With Stillinger-Weber (force field), we obtain for Cd3HgTe4 in Cm (-1% biaxial strain in the (010) plane) an E$_{strain}$ of 1.590 meV atom⁻¹ and a mean in-plane normal stress in the tension-positive convention of -0.744 GPa.

With GGA-PBEsol, we obtain for scotlandite (lead(II) sulfite) (uniaxial [001] strain of +2%, laterally clamped) an E$_{strain}$ of 1.235 meV atom⁻¹ and a σ$_{uniaxial}$ (tensile > 0) of 1.513 GPa.

With PET-OMat-S (machine-learned potential), we obtain for IrCo in No. 166 (ε_[11$\bar{2}$0] = +0.8%, uniaxial) (remark: not the ground state) an E$_{strain}$ of 0.982 meV atom⁻¹ and a σ$_{uniaxial}$ (tensile > 0) of 2.994 GPa.

Calculations on pyrite-type SnO2 in Pa-3 (+2% biaxial strain in the (111) plane, other dimensions held) with GGA-PBE yield an E$_{strain}$ of 11.34 meV atom⁻¹ and a mean in-plane normal stress in the tension-positive convention of 7.905 GPa.

Calculations on WHfO$_4$ in No. 65 (+2.4% biaxial (001) strain at constant perpendicular cell length) with MACE-MPA-0 (machine-learned potential) (remark: doubtful: it relaxed to a cell whose proportions differ from the given one's by over 8%) yield an E$_{strain}$ of 15.66 meV atom⁻¹ and a mean in-plane normal stress in the tension-positive convention of 7.960 GPa.

Calculations on TiWSi$_4$ in No. 38 (-3.6% biaxial (001) strain at constant perpendicular cell length) with PET-OMat-S (machine-learned potential) yield an E$_{strain}$ of 47.83 meV atom⁻¹ and a mean in-plane normal stress in the tension-positive convention of -16.39 GPa.

Calculations on SnSi3CGe3 in Cm (-1% uniaxial strain along [100]) with PET-OMAD-S+D3(BJ) (machine-learned potential) yield an E$_{strain}$ of 0.862 meV atom⁻¹ and a σ$_{uniaxial}$ (tensile > 0) of -1.430 GPa.

With PET-MAD-S 1.6+D3(BJ) (machine-learned potential), we obtain for BaSr3F8 in R-3m (-1% biaxial strain in the (0001) plane) an E$_{strain}$ of 1.240 meV atom⁻¹ and a mean in-plane normal stress in the tension-positive convention of -1.181 GPa.

Calculations on KYS$_2$ in No. 166 (ε_[11$\bar{2}$0] = +0.5%, uniaxial) with PET-OMat-S (machine-learned potential) yield an E$_{strain}$ of 0.160 meV atom⁻¹ and a σ$_{uniaxial}$ (tensile > 0) of 0.386 GPa.

Calculations on BaSrHf2O6 in #123 (under biaxial strain of -0.8% in the (001) plane) with MACE-MPA-0 (machine-learned potential) yield an E$_{strain}$ of 2.128 meV atom⁻¹ and a mean in-plane normal stress in the tension-positive convention of -2.986 GPa.

With r²SCAN, we obtain for HfGeTi2O8 in P2 (-1.2% biaxial strain in the (001) plane) an E$_{strain}$ of 3.521 meV atom⁻¹ and a mean in-plane normal stress in the tension-positive convention of -3.822 GPa.

With GGA-PBEsol, we obtain for a sheet of Hf4TiSe10 (+1% biaxial strain in its plane) an E$_{strain}$ of 1.870 meV atom⁻¹ and an avg. in-plane σ$_{2D}$ (tension > 0) of 0.827 N/m.

Calculations on ScAl$_3$O$_6$ in No. 8 (+2.4% equibiaxial strain in (100)) with rigid-ion Morse (force field) yield an E$_{strain}$ of 10.05 meV atom⁻¹ and a mean in-plane normal stress in the tension-positive convention of 6.610 GPa.

Calculations on NiS (nickel monosulfide) in No. 225 (-0.5% equibiaxial strain in (001)) with WC (remark: doubtful: it includes the strain energy of another functional's geometry) yield an E$_{strain}$ of 1.199 meV atom⁻¹.

With rev-vdW-DF2, we obtain for beta-Pb$_3$P$_2$O$_8$ in No. 166 (+3% biaxial (11$\bar{2}$0) strain at constant perpendicular cell length) an E$_{strain}$ of 7.171 meV atom⁻¹ and a mean in-plane normal stress in the tension-positive convention of 2.420 GPa.

With PET-OMat-S (machine-learned potential), we obtain for ZrTaCN in No. 160 (+4.5% biaxial (0001) strain at constant perpendicular cell length) an E$_{strain}$ of 84.12 meV atom⁻¹ and a mean in-plane normal stress in the tension-positive convention of 23.16 GPa.

With optB86b-vdW+U, we obtain for rhombohedral BTO in No. 160 (+1.6% biaxial (0001) strain at constant perpendicular cell length) (remark: doubtful) an E$_{strain}$ of 7.750 meV atom⁻¹ and a mean in-plane normal stress in the tension-positive convention of 6.164 GPa.

Calculations on L12 Ni$_3$Fe (-1.2% equibiaxial strain in (001)) with EAM (force field) yield an E$_{strain}$ of 1.684 meV atom⁻¹ and a mean in-plane normal stress in the tension-positive convention of -2.111 GPa.

With PET-OMAD-S (machine-learned potential), we obtain for Mg$_4$ZnO$_5$ in No. 87 (-2% equibiaxial strain in (001)) an E$_{strain}$ of 8.002 meV atom⁻¹ and a mean in-plane normal stress in the tension-positive convention of -7.104 GPa.

With SevenNet-l3i5 (machine-learned potential), we obtain for Ga5BAs6 in P3m1 (+3% biaxial strain in the (10-10) plane, other dimensions held) an E$_{strain}$ of 17.52 meV atom⁻¹ and a mean in-plane normal stress in the tension-positive convention of 3.940 GPa.

Calculations on δ-cesium lead triiodide in No. 62 ([001]–[010] shear strain: +1.2%) with GGA-PBEsol yield an E$_{strain}$ of 0.140 meV atom⁻¹ and a shearing stress of 0.085 GPa.

Calculations on InAl2As3 in C222 (+0.8% uniaxial strain along [010]) with MACE-MPA-0+D3(BJ) (machine-learned potential) yield an E$_{strain}$ of 0.204 meV atom⁻¹ and a σ$_{uniaxial}$ (tensile > 0) of 0.337 GPa.

Calculations on wurtzite CuCl in P63mc (+2% uniaxial strain along [1-100], other dimensions held) with PW91 yield an E$_{strain}$ of 1.168 meV atom⁻¹ and a σ$_{uniaxial}$ (tensile > 0) of 1.219 GPa.

Calculations on InGa5As3Sb3 in Cm (+2.25% shear strain between [100] and [010]) with SevenNet-0 (machine-learned potential) yield an E$_{strain}$ of 0.739 meV atom⁻¹ and a shearing stress of 0.379 GPa.

Calculations on CsBiRe$_2$O$_8$ in No. 164 (+1.5% equibiaxial strain in (0001)) with PET-OMAD-S (machine-learned potential) yield an E$_{strain}$ of 0.956 meV atom⁻¹ and a mean in-plane normal stress in the tension-positive convention of 0.463 GPa.

Calculations on Sn$_5$Si$_7$ in No. 8 (+1% equibiaxial strain in (001)) with PET-OMAD-S (machine-learned potential) yield an E$_{strain}$ of 1.936 meV atom⁻¹ and a mean in-plane normal stress in the tension-positive convention of 1.189 GPa.

Calculations on Nb3Mn3YGe6 in P6mm (under biaxial strain of +1.6% in the (0001) plane) with MACE-MPA-0 (machine-learned potential) yield an E$_{strain}$ of 6.549 meV atom⁻¹ and a mean in-plane normal stress in the tension-positive convention of 3.683 GPa.

Calculations on HfSnO$_4$ in No. 65 (ε_[001] = -1.2%, uniaxial) with GGA-PBEsol yield an E$_{strain}$ of 2.041 meV atom⁻¹ and a σ$_{uniaxial}$ (tensile > 0) of -4.266 GPa.

Calculations on cubic gallium(III) arsenide (uniaxial [110] strain of +4.5%, laterally clamped) with GFN1-xTB (tight binding) yield an E$_{strain}$ of 13.74 meV atom⁻¹ and a σ$_{uniaxial}$ (tensile > 0) of 3.864 GPa.

With LDA, we obtain for SiGe in No. 156 (ε_[11$\bar{2}$0] = +1.2%, uniaxial) an E$_{strain}$ of 1.444 meV atom⁻¹ and a σ$_{uniaxial}$ (tensile > 0) of 1.863 GPa.

With LDA, we obtain for SnGe3S4 in C2/m (-3% biaxial strain in the (001) plane) an E$_{strain}$ of 13.36 meV atom⁻¹ and a mean in-plane normal stress in the tension-positive convention of -3.313 GPa.

Calculations on ScInAl2O6 in P-3m1 (-2% uniaxial strain along [11-20]) with GGA-PBEsol yield an E$_{strain}$ of 3.111 meV atom⁻¹ and a σ$_{uniaxial}$ (tensile > 0) of -4.561 GPa.